VIr3 (space group Pm-3m), (111) surface, 8.8 Å film
functional: rev-vdW-DF2
remark: doubtful: it includes the strain energy of another functional's geometry
surface energy per unit area: 2.89 J/m²

Cu2AgTaSe4 (space group P-42m), Mo substituting for Ta, 1 in 4
functional: MACE-MPA-0 (machine-learned potential)
energy of substitution: 1.61 eV

AsCV2 MAX phase
functional: r²SCAN
density of electronic states g(E) within roughly 0.2 eV on either side of the Fermi level: 0.553 states/eV per atom

Ba2O9SrTi3 (space group P3m1)
functional: MACE-MPA-0 (machine-learned potential)
average volume per atom: 13.1 Å³ per atom